Relaxed structures from a DFT study of the aqueous cleavage of the Si-C bond of SiH-CH2 at a corner of the cage Si4(CH2)6, whose other corners bear H (a cluster model of SiC) by OH⁻; 3 further explicit waters

They can include metastable forms and fragments. Learned potentials proposed many of the starting structures.

The reactants' complex (6 C, 23 H, 4 O and 4 Si atoms, charge -1, singlet), relaxed in B3LYP-D4 in a continuum of water:
37
pbc="F F F"
C 1.936 1.085 -1.433
Si 0.863 0.796 0.082
C 0.871 -1.04 0.48
Si 0.226 -2.052 -0.966
C 1.309 -1.716 -2.465
Si 1.307 0.109 -2.91
C -0.461 0.638 -3.266
Si -1.573 0.341 -1.781
C -0.896 1.315 -0.324
C -1.523 -1.49 -1.36
O -2.419 -0.919 2.525
O -0.81 0.515 3.998
O 1.593 -0.507 3.992
O -0.549 2.954 3.107
H 2.976 0.788 -1.211
H 1.945 2.162 -1.678
H 1.386 1.586 1.237
H 1.899 -1.361 0.727
H 0.24 -1.229 1.365
H 0.242 -3.507 -0.628
H 2.343 -2.043 -2.254
H 0.944 -2.307 -3.324
H 2.173 0.355 -4.103
H -0.479 1.71 -3.532
H -0.847 0.076 -4.135
H -2.972 0.767 -2.086
H -1.54 1.161 0.559
H -0.915 2.394 -0.56
H -2.183 -1.693 -0.497
H -1.912 -2.072 -2.214
H -2.072 -0.84 1.625
H -1.79 -0.358 3.097
H -1.146 0.529 4.906
H 0.651 -0.119 3.996
H 1.684 -0.916 3.119
H -0.655 2.006 3.465
H 0.155 2.881 2.445

The products' complex (6 C, 23 H, 4 O and 4 Si atoms, charge -1, singlet), relaxed in B3LYP-D4 in a continuum of water:
37
pbc="F F F"
C 0.792 1.461 0.184
Si 1.701 -0.176 0.352
C 2.383 -0.607 -1.344
Si 1.088 -0.708 -2.701
C 0.024 0.839 -2.674
Si -0.67 1.276 -0.984
C -1.826 -0.082 -0.378
Si -1.257 -0.971 1.179
C 0.527 -1.523 0.949
C 1.883 -0.953 -4.38
O -1.427 -0.044 2.498
O -2.205 2.457 2.325
O -3.156 -0.703 4.355
O 0.661 0.467 4.009
H 1.485 2.221 -0.219
H 0.452 1.812 1.172
H 2.831 -0.031 1.32
H 3.109 0.176 -1.633
H 2.937 -1.562 -1.299
H 0.211 -1.886 -2.427
H -0.798 0.729 -3.404
H 0.651 1.683 -3.018
H -1.414 2.569 -1.071
H -1.94 -0.829 -1.183
H -2.832 0.332 -0.189
H -2.098 -2.211 1.319
H 0.884 -1.94 1.907
H 0.545 -2.351 0.219
H 2.493 -1.871 -4.4
H 1.119 -1.032 -5.172
H 2.54 -0.101 -4.623
H -1.436 2.952 2.01
H -1.893 1.499 2.364
H -2.505 -0.459 3.623
H -4.017 -0.412 4.023
H -0.124 0.245 3.416
H 1.282 -0.264 3.877

An intermediate (6 C, 23 H, 4 O and 4 Si atoms, charge -1, singlet), relaxed in B3LYP-D4 in a continuum of water:
37
pbc="F F F"
C -0.125 0.33 2.991
Si -1.697 -0.322 2.19
C -2.21 0.893 0.868
Si -0.92 1.199 -0.503
C 0.692 1.652 0.386
Si 1.25 0.461 1.716
C 1.622 -1.252 1.007
Si 0.402 -2.582 1.449
C -1.38 -2.033 1.45
C -0.673 -0.086 -1.775
O 0.833 -3.058 3
O -0.561 1.513 -4.157
O 2.022 2.509 -3.774
O 2.033 0.015 -2.575
H -0.326 1.332 3.409
H 0.185 -0.322 3.825
H -2.767 -0.45 3.228
H -3.153 0.56 0.398
H -2.421 1.858 1.368
H -1.403 2.454 -1.184
H 1.494 1.788 -0.36
H 0.544 2.63 0.882
H 2.493 0.977 2.37
H 1.687 -1.176 -0.091
H 2.613 -1.594 1.355
H 0.562 -3.762 0.548
H -1.752 -2.043 0.412
H -1.958 -2.797 2
H -0.3 -1.03 -1.339
H -1.632 -0.33 -2.274
H 0.225 -3.652 3.464
H -1.355 2.048 -4.008
H -0.492 0.921 -3.329
H 1.076 2.385 -4.008
H 2.211 1.648 -3.331
H 1.014 0.012 -2.384
H 2.165 -0.696 -3.22
